First-principles data

Formula  System  Theory  Remark  log10 uptake-rate ratio, W(110) over SiO2, at 150 °C (lower bound)  log10(uptake rate on W(110) / uptake rate on SiO2) at 150 °C, upper limit
bare W(110) surface relative to amorphous SiO2 with 4.1 OH nm⁻²  initial uptake of bis(cyclopentadienyl)dimethylhafnium after the inhibitor trimethoxy(propyl)silane (100 Pa; a layer with a one-molecule gap in each cell wherever it stays), precursor gas at 10 Pa  transition-state theory on rev-vdW-DF2//r2SCAN+rVV10 (no better than guessing on published processes)  this method missed its lab check on sticking probabilities; first steps on ideal surfaces, not a film's selectivity; one patch of a glass that a learned potential made; the limits are for a further step that takes 1 s or no time; the slab has a lower form; this approach missed its lab check on selectivity  -9.5  0.0